Computed values

Formula & Symmetry & Case & Method & Remark & Result \\
\hline
RhNi3 & Pmmn, No. 59 & - & GAM & - & near-Fermi-level density of states (DOS, window half-width ≈ 0.2 eV) 1.368 states/eV per atom; spin polarization near the Fermi level -76.52 %; largest on-site spin moment 1.023 μB \\
WFePt2 & I4/mmm & - & DFT (PBEsol) & - & near-Fermi-level density of states (DOS, window half-width ≈ 0.2 eV) 0.821 states/eV per atom; mean Fermi velocity ⟨vF⟩ 3.241 10⁵ m/s; spin polarization near the Fermi level -24.92 %; isotropic shear modulus μ (Hill approximation) 142.1 GPa; Young's modulus (Voigt–Reuss–Hill average) 366.3 GPa; C11 388.9 GPa \\
Ta4Au & Fmmm, No. 69 & (010) slab, 9.0 Å film & DFT (PBEsol) & - & near-Fermi-level density of states (DOS, window half-width ≈ 0.2 eV) 0.825 states/eV per atom \\
molybdenum diarsenide (MoAs2) & C2/m, No. 12 & (010) slab, 4.9 Å film & DFT (PBEsol) & - & near-Fermi-level density of states (DOS, window half-width ≈ 0.2 eV) 0.675 states/eV per atom \\
Mg2Rh2Al & P4/mbm, No. 127 & (100) slab, 6.3 Å film & hybrid DFT (HSE06) & - & near-Fermi-level density of states (DOS, window half-width ≈ 0.2 eV) 0.314 states/eV per atom \\
ZrTi4Ir & C2/m, No. 12 & (100) slab, 8.1 Å film & DFT (PBEsol) & - & near-Fermi-level density of states (DOS, window half-width ≈ 0.2 eV) 1.534 states/eV per atom \\
LaIrSbO & P4/nmm, No. 129 & (100) slab, 10.5 Å film & hybrid DFT (HSE06) & - & near-Fermi-level density of states (DOS, window half-width ≈ 0.2 eV) 0.201 states/eV per atom \\
Sc4O & Cmce, No. 64 & - & hybrid DFT (HSE06) & - & near-Fermi-level density of states (DOS, window half-width ≈ 0.2 eV) 1.154 states/eV per atom \\
La3Ru2Cu4 & C2/m & (001) surface, 8.0 Å film & DFT (r2SCAN) & - & near-Fermi-level density of states (DOS, window half-width ≈ 0.2 eV) 0.412 states/eV per atom \\
Y3Zn2Al3 & Cmcm, No. 63 & (010) slab, 10.5 Å film & vdW-DF-cx & - & near-Fermi-level density of states (DOS, window half-width ≈ 0.2 eV) 0.586 states/eV per atom \\
MoRhPt & I4mm, No. 107 & (110) slab, 7.7 Å film & r²SCAN+SOC & - & near-Fermi-level density of states (DOS, window half-width ≈ 0.2 eV) 1.040 states/eV per atom \\
Sc2ZrNiAu2Al3 & Amm2, No. 38 & (010) slab, 18.7 Å film & MS1 & - & near-Fermi-level density of states (DOS, window half-width ≈ 0.2 eV) 0.588 states/eV per atom \\
Ti2NiP & P21/m, No. 11 & - & r²SCAN+rVV10 & - & near-Fermi-level density of states (DOS, window half-width ≈ 0.2 eV) 0.675 states/eV per atom \\
ScHfCuGa & F-43m, No. 216 & (110) slab, 6.9 Å film & vdW-DF & - & near-Fermi-level density of states (DOS, window half-width ≈ 0.2 eV) 1.080 states/eV per atom; largest on-site spin moment 0.000 μB \\
Pt4Zn3Ga & I4/mmm, No. 139 & (100) slab, 8.0 Å film & hybrid DFT (HSE06) & - & near-Fermi-level density of states (DOS, window half-width ≈ 0.2 eV) 0.250 states/eV per atom \\
Ta2TiSiC4 & P3m1, No. 156 & - & DFT (r2SCAN) & - & near-Fermi-level density of states (DOS, window half-width ≈ 0.2 eV) 0.424 states/eV per atom \\
LaZn2As2 & - & (10-11)-oriented film, about 10 Å thick (on the ordered crystal's own axes), with Li for the outermost Zn & HSEsol+SOC & - & near-Fermi-level density of states (DOS, window half-width ≈ 0.2 eV) 0.122 states/eV per atom \\
Ta2W2VC5 & I4/mmm, No. 139 & (110) slab, 4.4 Å film & DFT (r2SCAN) & - & near-Fermi-level density of states (DOS, window half-width ≈ 0.2 eV) 0.584 states/eV per atom \\
AgCuAl & P21/m & (001) surface, 8.2 Å film & DFT (r2SCAN) & - & near-Fermi-level density of states (DOS, window half-width ≈ 0.2 eV) 0.272 states/eV per atom \\
Zr2Ta2WC5 & C2/m, No. 12 & (100) slab, 4.6 Å film & DFT (r2SCAN) & - & near-Fermi-level density of states (DOS, window half-width ≈ 0.2 eV) 0.492 states/eV per atom \\
AuAgIn & I4mm, No. 107 & (110) slab, 12.6 Å film & DFT (PBEsol) & - & near-Fermi-level density of states (DOS, window half-width ≈ 0.2 eV) 0.321 states/eV per atom \\
VRu2Zn & Fm-3m, No. 225 & - & vdW-DF-cx & - & near-Fermi-level density of states (DOS, window half-width ≈ 0.2 eV) 0.919 states/eV per atom; mean Fermi velocity ⟨vF⟩ 3.229 10⁵ m/s \\
HfAuIn & I4/mmm, No. 139 & (110) slab, 7.2 Å film & DFT (r2SCAN) & - & near-Fermi-level density of states (DOS, window half-width ≈ 0.2 eV) 0.488 states/eV per atom \\
YGe3 & Cmcm, No. 63 & (110) slab, 7.8 Å film & hybrid DFT (HSE06) & - & near-Fermi-level density of states (DOS, window half-width ≈ 0.2 eV) 0.444 states/eV per atom \\
TiCrIrZn & F-43m, No. 216 & (110) slab, 10.7 Å film & DFT-LDA & - & near-Fermi-level density of states (DOS, window half-width ≈ 0.2 eV) 0.717 states/eV per atom; spin polarization near the Fermi level -19.45 %; largest on-site spin moment 2.963 μB \\
Pt5Au4 & I4/mmm, No. 139 & - & DFT (PBEsol) & - & near-Fermi-level density of states (DOS, window half-width ≈ 0.2 eV) 0.779 states/eV per atom \\
Ti2Ta2Ru3Cu & R3m, No. 160 & (11-20) slab, 10.9 Å film & hybrid DFT (HSE06) & - & near-Fermi-level density of states (DOS, window half-width ≈ 0.2 eV) 0.387 states/eV per atom \\
Ir5Pt & P4/mmm & - & r²SCAN+SOC & - & near-Fermi-level density of states (DOS, window half-width ≈ 0.2 eV) 0.977 states/eV per atom \\
MgLaPd2Zn & I-4m2 & (100) surface, 8.0 Å film & DFT (PBEsol) & doubtful & near-Fermi-level density of states (DOS, window half-width ≈ 0.2 eV) 0.551 states/eV per atom \\
Nb2GaC MAX phase & P63/mmc & (11-20) surface, 7.8 Å film & DFT (PBEsol) & - & near-Fermi-level density of states (DOS, window half-width ≈ 0.2 eV) 0.623 states/eV per atom \\
Mg4ScSe5 & I4/mmm, No. 139 & (100) slab, 5.8 Å film & DFT (r2SCAN) & doubtful & near-Fermi-level density of states (DOS, window half-width ≈ 0.2 eV) 0.394 states/eV per atom \\
PdAu4Ag4 & I4/mmm, No. 139 & - & r²SCAN+SOC & - & near-Fermi-level density of states (DOS, window half-width ≈ 0.2 eV) 0.243 states/eV per atom \\